DFT results

## rhombohedral ScZn3GaO6 in #160
HSE06 hybrid DFT results
calculated maximum gap around the Fermi energy: 3.413 eV
calculated ε(lowest unoccupied) − ε(highest occupied): 3.413 eV

## BiAs3Se6 in P21/m, (010) surface, 3.8 Å film
WC results
electron affinity χ: 3.73 eV

## Pt5Ag4 in I4/mmm, (110) surface, 12.0 Å film
r2SCAN meta-GGA results
density of states N(E) averaged over approximately E_F ± 0.2 eV: 0.757 states/eV per atom

## MgLaPd2Ge2, (10-10) film, about 8 Å thick (on the ordered crystal's own axes), with Ni for the outermost Pd
rev-vdW-DF2 results
work function: 3.70 eV

## Al7P3As4 in R3m, neutral As-on-Al antisite (site 1 of 7), 42-atom cell, from the pure elements
r2SCAN meta-GGA results
formation enthalpy: 2.91 eV

## HfPtSi in Pnma, Mn substituting for Pt, 1 in 8
GGA-PBEsol results
remark: doubtful: the moment doesn't fit the electron count, so bands are partly filled on this k-mesh
total spin magnetic moment of the cell: 2.034 μB
largest atomic spin magnetic moment: 1.687 μB

## monoclinic MgY2HfO6 in #14, (010) face, film thickness 11.3 Å
r2SCAN meta-GGA results
surface energy per unit area: 1.51 J m⁻²

## tetragonal Au7CuAl2 in #139
GGA-PBEsol results
minimum optical phonon frequency ω_min at the Γ point (imaginary modes negative): 47.65 cm^-1